First-principles data

compound  theory  remark  result
HF* + * → F* + H* on Mo(321), with * a surface site  harmonic transition-state theory on optB88-vdW//rev-vdW-DF2  the same calculation in rev-vdW-DF2 missed its lab check on barriers  log10 of the forward rate constant in s⁻¹ (200 °C) 12.8; log10 of the forward rate constant in s⁻¹ (300 °C) 12.8; log10 of the forward rate constant in s⁻¹ (400 °C) 12.8; log10 of the backward rate constant in s⁻¹ (300 °C, per site at unit coverages) -6.1; log10 of the reaction probability per collision from the gas (300 °C) 0.0
the reaction Al(CH3)2* + RuOF4* → Al(CH3)2F* + RuOF3* on Ru(0001)  harmonic transition-state theory on r2SCAN+rVV10//rev-vdW-DF2  the same calculation in rev-vdW-DF2 missed its lab check on barriers; no saddle, as the path falls straight to the products; a reactant or product has no intact minimum; further bonds break past the saddle  log10 of the forward rate constant in s⁻¹ (200 °C, per site at unit coverages) 12.7; log10 of the forward rate constant in s⁻¹ (300 °C, per site at unit coverages) 12.7; log10 of the forward rate constant in s⁻¹ (400 °C, per site at unit coverages) 12.6